| Formula | Space group | Method | Remark | Energy of mixing from Ba5Ga and Ba5In in the P4/mmm structure [meV/atom] |
|---|---|---|---|---|
| Ba<sub>10</sub>GaIn | I4/mmm, No. 139 | LDA | doubtful: it includes the strain energy of another functional's geometry | 4.425 |